First-principles data

RPBE//rev-vdW-DF2 gives the reaction 2 Al(CH3)3(g) + MoO2I2(g) → Mo(s) + 2 AlI(g) + 2 CO(g) + H2(g) + 4 CH4(g) (remark: this method missed its lab check, putting depositions too far uphill) an electronic reaction energy of 2.86 eV, a reaction free energy with each gas at 1 bar (200 °C) of -0.75 eV, a reaction free energy with each gas at 1 bar (300 °C) of -1.43 eV and a reaction free energy with each gas at 1 bar (400 °C) of -2.11 eV. PBEsol (partly with r2SCAN force constants) + T-matrix and Boltzmann transport gives a F-for-As substitution in ZB InAs (1E20 defects/cm3 of charge +2, F relaxes away from the ideal site, phonon scattering by carriers not included) (remark: the same calculation in r2SCAN missed its lab check on dopants that give free carriers; the defect's scattering is probably a little low; the host's gap nearly or wholly closes in this functional; rough, as a distortion around the defect is nearly unstable) a mean phonon-defect scattering rate from the force-constant change alone (0.5 THz) of 1.6 ns⁻¹, a mean phonon-defect scattering rate from the force-constant change alone (1 THz) of 94 ns⁻¹, a mean phonon-defect scattering rate from the force-constant change alone (1.5 THz) of 73 ns⁻¹ and a mean phonon-defect scattering rate from the force-constant change alone (2 THz) of 78 ns⁻¹. r2SCAN meta-GGA gives an Ag-for-Si substitution in 4H-SiC (Si(h) site, total magnetization 2 μ_B (q = +1) and 3 μ_B (q = 0)) (remark: such energies were too low in their lab check) a vertical emission energy if radiative (electron capture at charge +1) of 2.32 eV and a vertical photoionization energy (hole release from charge +1) of 0.29 eV. optB88-vdW//rev-vdW-DF2 gives the reaction Al(Me-amd)(CH3)2* → Al(CH3)2* + Me-amd* on Cu(111) (Me-amd: N,N'-dimethylacetamidinate) (remark: the same calculation in rev-vdW-DF2 missed its lab check; the top lies below the separated reactants or products) an activation barrier from the adsorbed reactant of 0.52 eV and an energy of the transition state relative to the gas-phase reactant of -0.54 eV. transition-state theory on optB88-vdW//r2SCAN+rVV10 predicts that the reaction Ru(tmm)(CO)3 → Ru(tmm)(CO)2* + CO (Ru(tmm)(CO)3 = tricarbonyl(trimethylenemethane)ruthenium) at a full inhibitor layer of bis(dimethylamino)dimethylsilane (bound by SiMe2(NMe2)2 + H* → SiC4H12N* + C2H7N; 1.4 per nm²) on Cu native-oxide surrogate, Cu2O(100) with 5.6 bridging OH per square nanometer (1.43 nm² supercell, gas pressure 10 Pa) (remark: not checked against measurements; with estimated vibrations) has a log10 of the net rate per site in s⁻¹, ignoring competing reactions (150 °C) of -14.6, a log10 of the net rate per site in s⁻¹, ignoring competing reactions (250 °C) of -12.0 and a log10 of the net rate per site in s⁻¹, ignoring competing reactions (350 °C) of -10.3. RPBE gives a single Cu adatom on W(110) with Ga in a quarter of its top layer (remark: the same calculation in r2SCAN+rVV10 missed its lab check on metal adatoms; the added element's arrangement is assumed) an adsorption energy from the free atom (negative if bound) of -2.948 eV. transition-state theory on rev-vdW-DF2//r2SCAN+rVV10 (no better than guessing on published processes) gives the initial uptake of tricarbonyl(trimethylenemethane)ruthenium after the inhibitor 3-hexyne (100 Pa; a full layer wherever it stays) on model Mo native-oxide surface (amorphous MoO3, 4.1 OH sites/nm²) with respect to amorphous SiO2 (4.1 OH sites/nm²) (at 10 Pa precursor) (remark: this method missed its lab check on sticking probabilities; first steps on ideal surfaces, not a film's selectivity; one patch of a glass that a learned potential made; the reference surface relaxed to a lower form; the slab has a lower form; this approach missed its lab check on selectivity; uptake on oxidised Mo is rough) a log10 of the uptake rate on oxidised Mo over that on SiO2 (150 °C) of 1.9. r2SCAN+rVV10 predicts that the reaction Si3H8(g) → Si2H5* + SiH3* (dissociative adsorption) at two top atoms that surface each other across a trough (bare Si and bare Si) on H-terminated Si(110) except at the reaction site (in-plane supercell area 1.25 nm²) has a length of the new Si-Si bond in the product (shorter of two) of 2.36 Å and a length of the new Si-Si bond in the product (longer of two) of 2.36 Å. DFT-LDA gives lutetium-doped wurtzite AlN (8.33% of cation sites) (film orientation (0001), +3% biaxial strain, Al44Lu4N48 simulation cell, one quasi-random structure) (remark: not checked against measurements) a static permittivity perpendicular to c (at fixed strain) of 9.04 and a static permittivity along c (at fixed strain) of 11.46. DLPNO-CCSD(T)/CBS//B3LYP-D4 plus ωB97M-V/SMD solvation predicts that the aqueous reaction CH3C(O)OOH + H16OSi10 (SMILES O[SiH]1[SiH]2[SiH2][SiH]3[SiH2][SiH]([SiH2]2)[SiH2][SiH]1[SiH2]3) → CH3COOH + H16O2Si10 (SMILES O[Si]1(O)[SiH]2[SiH2][SiH]3[SiH2][SiH]([SiH2]2)[SiH2][SiH]1[SiH2]3) (1 mol dm⁻³ in pure water, undissociated forms, no explicit solvent) (remark: checked against only a few measurements) has a Gibbs energy of reaction at 25 °C of -442.5 kJ/mol. HSE06 + Boltzmann transport with a constant mean free path predicts that Lu5Ir2 in C2/c (r2SCAN structure, axes b < c < a) (remark: the same calculation in r2SCAN missed its lab check) has an ordinary weak-field Hall coefficient at 295 K (negative if electron-like) (averaged over directions) of -6.96 ×10⁻¹⁰ m³/C. transition-state theory on rev-vdW-DF2//r2SCAN+rVV10 predicts that the reaction [C2H5S]* + Ru(EtCp)2 → EtCp* + [C2H5S]Ru(EtCp) (Ru(EtCp)2 = bis(ethylcyclopentadienyl)ruthenium) at a full inhibitor layer of diethyl sulfide (bound by Et2S → C2H5S* + C2H5*; 2.5 per nm²) on clean ruthenium (0001) surface (1.57 nm² supercell, gas pressure 10 Pa) (remark: not checked against measurements; from a constrained structure, not a true saddle; with estimated vibrations) has a log10 of the rate constant of the reaction from the adsorbed state in s⁻¹ (250 °C) of -7.9. r2SCAN+rVV10 with PBEsol's Born charges and ε∞ gives the perovskite modification of SrSnO3 ((111)-oriented film under +2% biaxial strain, space group P21/c, pseudocubic axes with a ≤ b ≤ c, single domain, 0 K, constant strain) (remark: not checked against measurements) a mean static permittivity of 17.1, a static permittivity normal to the film of 15.4, a static permittivity along a of 16.9, a static permittivity along b of 16.9 and a static permittivity along c of 17.5. scalar-relativistic Hartree-Fock gives the Cu–Xe pair (neutral atoms, isolated) (different orbitals for different spins, lowest state found) (remark: unlike r2SCAN's) a net number of unpaired spins (0.4 Å apart) of 3. ωB97M-V//ωB97X-D3(BJ) gives gaseous HfCl3(NHtBu) (name: (tert-butylamido)trichlorohafnium) a Hf 5d share of the extra electron's orbital in the relaxed anion of 59 %, a Hf 6s share of the extra electron's orbital in the relaxed anion of 22 %, a Cl 3p share of the extra electron's orbital in the relaxed anion of 8 %, a share of the extra electron's orbital in the relaxed anion that lies outside the free atoms' occupied shells of 9 % and a root-mean-square radius of the extra electron's orbital in the relaxed anion of 1.8 Å. harmonic transition-state theory on rev-vdW-DF2 gives the Rh(211)-mediated fragmentation of Al(CH3)* into Al* and CH3* (remark: this method missed its lab check on barriers) a log10 of the forward rate constant in s⁻¹ (200 °C) of 8.2, a log10 of the forward rate constant in s⁻¹ (300 °C) of 8.8, a log10 of the forward rate constant in s⁻¹ (400 °C) of 9.3 and a log10 of the backward rate constant in s⁻¹ (300 °C, per site at unit coverages) of 8.8. ωB97M-V//r2SCAN+rVV10 predicts that bis(ethylcyclopentadienyl)ruthenium adsorbed on a full inhibitor layer of acetylacetone (enol) (bound by Hacac + OH* → C5H7O2* + H2O; 3.0 per nm²), less one molecule per cell, on hydroxylated m-ZrO2(-111), bridging OH coverage 4.5 nm⁻² (in-plane cell area 1.33 nm²) (remark: not checked against measurements; the reference layer relaxed to a lower form) has a molecular adsorption energy (negative if bound) of -1.05 eV. r2SCAN with HSE06 band edges gives Zn on Ge's site in diamond-cubic Ge in Fd-3m (with the pure elements as reservoirs) (remark: an unsure finite-size correction; not checked against measurements) a formation energy with Fermi level in mid gap of 0.69 eV and a most stable charge with Fermi level in mid gap of -2 e. r2SCAN-D4//ωB97X-D3(BJ) gives the gas-phase dissociative electron attachment e⁻ + SnBrI → SnBr + I⁻ (remark: not checked against measurements) a thermochemical threshold energy at 0 K of -0.28 eV. r2SCAN meta-GGA gives strontium- and silicon-codoped wurtzite GaN, with 4.17% and 4.17% of cation sites occupied, respectively (fully relaxed Ga44Sr2Si2N48 supercell, one special quasi-random structure) (remark: not checked against measurements) a lattice constant a of 3.204 Å and a lattice constant c of 5.216 Å. PBEsol on rescaled r2SCAN geometries gives a freestanding 0.61-nm-thick (111)-oriented thin film of N1 Ti1 in Fm-3m (5 atomic planes, top and bottom surfaces terminated by titanium) (remark: not checked against measurements) an excess energy over the bulk crystal (0 K, surplus atoms referred to Ti metal) of 0.379 eV/atom and an excess energy per nominal surface area (0 K, surplus atoms referred to Ti metal) of 1.98 J/m². HSE06 hybrid DFT predicts that calcium- and zirconium-codoped wurtzite GaN, with 25% and 25% of cation sites occupied, respectively (fully relaxed Ga24Ca12Zr12N48 supercell, one special quasi-random structure) (remark: not checked against measurements) has an electromechanical coupling kt² of 17.1 %. rev-vdW-DF2 gives coherently strained Os on Cu(110) (remark: the same calculation in r2SCAN+rVV10 missed its lab check on wetting; a stack has a lower form in a 2×2 cell) an energy per atom to add monolayer 1 from the unstrained bulk metal (negative if it wets) of 2.07 eV, an energy per atom to add monolayer 2 from the unstrained bulk metal of -0.21 eV, a change in surface energy from the first monolayer, against the bulk metal of 3.60 J/m², a binding energy per atom of the first monolayer against free atoms (positive if bound) of 6.65 eV and an energy per atom to bury the first monolayer under the substrate's top layer of -0.84 eV. r2SCAN+rVV10 on r2SCAN geometries predicts that amorphous InGaZnO4 with one added Pb atom (EF at midgap) (remark: not checked against measurements; a learned potential made the glass) has a most stable charge state of 2 e.